## zinc monoxide, vanadium at the zinc position, charge +1, spin 1, about C3v symmetry, nucleus: Zn with 4 O at 1.95 to 2.02 Å, 3.27 Å from the atom with the most spin, mean of 6 alike
HSE06 results
⁶⁷Zn electric quadrupole coupling e²qQ/h: 10.4 MHz
electric field gradient asymmetry parameter: 0.35
Voronoi atomic spin population ρ: 0.003 electrons
local s-channel spin population (PAW-sphere projection): 0.001 electrons
local p-channel spin population (PAW-sphere projection): 0.001 electrons